First-principles data

compound & symmetry & case & functional & DOS near E$_F$ (about ±0.4 eV) [states/eV per atom] \\
\hline
orthorhombic PdPtNb$_2$Si$_2$ & Pmn2$_1$, No. 31 & biaxially strained by +3% in the (001) plane & r²SCAN & 0.514 \\